reaction MoCp2* + O* → Mo(Cp)* + cyclo[CH(O)CHCHCHCH]* on Mo(110) | r2SCAN+rVV10//rev-vdW-DF2 (remark: this method puts whole depositions too far uphill) | surface reaction energy ΔE, each adsorbate in its own cell: 1.64 eV
Ru(0001) surface, no adsorbates or surface termination groups, reaction Ni(CO)4 → Ni(CO)3* + CO* (dissociative adsorption), 1.01 nm² surface cell | rev-vdW-DF2//r2SCAN+rVV10 (remark: not checked against measurements) | E_rxn at the most stable site found (product vs. separated reactants): -4.10 eV
a-SiO2 with a surface OH coverage of 4.1 per nm², reaction O-H* + Mo(NtBu)2(NMe2)2 → O-Mo(NtBu)2(NMe2)* + HNMe2 (Mo(NtBu)2(NMe2)2 = bis(tert-butylimido)bis(dimethylamido)molybdenum) at a full inhibitor layer of acetic acid (bound by AcOH + OH* → C2H3O2* + H2O; 3.4 per nm²), 1.45 nm² supercell | optB88-vdW//r2SCAN+rVV10 (remark: not checked against measurements; one patch of a glass that a learned potential made; the separated products may be too high; the slab has a lower form) | reaction energy from the separated reactants to the separated products: -0.43 eV
dissociation of adsorbed Si2 into 2 adsorbed Si atoms on Rh(211) | RPBE//rev-vdW-DF2 (remark: not checked against measurements; an adsorbate's atoms are at most weakly bonded to each other) | surface reaction energy ΔE, each adsorbate in its own cell: -0.23 eV